We ran LAK on r²SCAN geometries on R3m-structured InGaZnO₄ with 4.9×10²⁰ Hf atoms per cubic centimeter in place of 4% of its Zn atoms (Ga and Zn ordered into separate layers, periodic impurities in the neutral charge state, lattice vectors from r2SCAN before doping, SOC off) (remark: not checked against measurements) and found that its average energy of the resonant Hf d level in the conduction band (VBM = 0) is 5.37 eV, its bottom of the Hf d level in the conduction band, measured from the valence band maximum is 5.24 eV, its high-energy edge of the hafnium d level in the conduction band, measured from the top of the valence band is 5.45 eV, its Hf d-level occupancy (level in the CB) is 0.0 % and its dopant (Hf) contribution to the Hf d level within the conduction band (CB) is 42 %.